Sc6Ir2B (space group P4/mmm) | DFT-r2SCAN | density: 6.42 g/cm³ | energy above competing phases: 226 meV/atom | cohesive energy: 5.50 eV/atom | states at Fermi level: 0.57 per eV per atom
Os₂TcSb₆ (space group #58) | DFT-r2SCAN | formation energy: -0.05 eV per atom
ZrNi₃O₅ (space group #14) | r2SCAN+U | formation energy: -2.04 eV per atom
Co2HfAl (space group Fm-3m) | DFT-r2SCAN | formation energy: -0.55 eV per atom
V3O5 (space group P21/c), transition: Curie | HSE06 fit to orders | Curie-Weiss temperature by the fit to orders in HSE06: 74 K [experiment: V3O5 (monoclinic, high-temperature, C2/c): Curie-Weiss temperature -256 K (above the 430 K transition)]
NiZn₇O₈ (space group #8) | r2SCAN+U | volume: 11.8 Å³ per atom
Zr₂ScO₃ (space group #189) | DFT-r2SCAN | volume: 12.8 Å³ per atom
CrCuS₂ (space group #160) | DFT-r2SCAN | density: 4.57 g/cm³ | energy above competing phases: 10 meV/atom | cohesive energy: 4.09 eV/atom
Ti₂Mg₂Se₅ (space group #1) | r2SCAN+rVV10 (remark: the magnetic order is undecided) | net magnetic moment: 0.11 μB per atom
Cr2ZrO4 (space group I41/a) | r2SCAN+U | density: 5.76 g/cm³ | energy above competing phases: 108 meV/atom
RuAs₄ (space group #23), no spin | r2SCAN+rVV10 | calculated band gap: 0.00 eV
MgB2C2 (space group Pnnm) | r2SCAN+rVV10 | bulk modulus: 148 GPa